Calculated properties

Formula & Theory & Result \\
\hline
monoclinic perovskite bismuth scandate & r2SCAN meta-GGA & incompressibility 98 GPa \\
cubic ZrO2 (110) on Cs2S (100) & r2SCAN+rVV10 with HSE06 band edges & valence band offset E_v(film) − E_v(substrate) -2.14 eV; conduction band offset E_c(film) − E_c(substrate) -0.358 eV \\
LiPd (10-10) covered by Sn (110), fit 2 & r2SCAN+rVV10 & shortest film–substrate distance 2.68 angstrom; work function difference (film minus the substrate) 0.00269 eV \\
MoS2 on Mo0.25W0.75Se2 & HSE06 with r2SCAN's spin-orbit shift & calculated band gap E_g of the bottom layer 1.74 eV; calculated band gap E_g of the top layer 2.07 eV \\